Calculated properties

With AM05, we obtain for Lu (P6₃/mmc) a near-Fermi-level density of states (DOS, window half-width ≈ 0.2 eV) of 1.625 states/eV per atom and an average Fermi velocity of 3.120 10⁵ m/s. Calculations on K₄ClF₃ (Pm3̄m) with DFT-PBEsol yield a theoretical density of 2.313 g/cc, an avg. NN distance r_NN of 2.816 Å, a cell length a of 5.632 Å, an average distance d_avg from Cl to the 6 nearest atoms of 2.816 Å and an average distance d_avg from F to the 6 nearest atoms of 2.816 Å. Calculations on GaAl2P2Sb (I-4m2) with rSCAN (remark: doubtful) yield a harmonic average of the effective mass of holes over crystal directions of 0.252 m₀. Calculations on AuCu3-type YIn3 (Pm-3m) (-4.5% biaxial strain in the (001) plane) with WC (remark: doubtful) yield an average Fermi velocity of 6.451 10⁵ m/s.